Simulation summary

Formula; System; Theory; Remark; V_built-in (top-electrode minus bottom-electrode electron barrier, zero electric displacement) [V]
wurtzite Al0.67Sc0.33N(0001) capacitor with short-circuited Pt(111) electrodes; 8 cation planes thick, ordered alloy with zigzag chains of the rarer cation, fcc Pt strained to fit the film, abrupt single-domain model, with 1 N removed and 1 O added for each outermost cation at its top interface; r2SCAN+rVV10; "not checked against measurements; a band edge is near the Fermi level in r2SCAN+rVV10, so carriers may spill into the film; such voltages were far off in lab checks, mostly with the wrong sign"; -1.11
short-circuited Ru(0001)/ZrO2(111)/Ru(0001) capacitor with a polar Pca2_1 film; 6 cation planes thick, hcp Ru strained to fit the film, abrupt single-domain model, polarization counted from cubic fluorite, with 1/2 N added for each outermost cation at its top interface; RPBE on r2SCAN+rVV10 geometries; "not checked against measurements; such voltages were far off in lab checks, mostly with the wrong sign"; 0.15